Computed values

Q: What does PBEsol give for Re5RuAl7 (P4/nmm)?
A: The ΔE_f is -0.4 eV atom⁻¹.

Task: estimate the r²SCAN+rVV10 result for the (0001) facet of tungsten dioxide (WO₂) (P6₃/mmc).
Answer: ionization potential (IP) 6.3 eV

Task: estimate the PBEsol result for zirconium iridium gallium silicide (Zr₃Ir₃GaSi₂) (P-62m).
Answer: density ρ 11.26 g/cm^3 and density of states at the Fermi level 0.38 per eV per atom

Q: What does r2SCAN give for the (10-10) surface of YZrRe3Os (P63mc)?
A: The workfunction is 3.4 eV.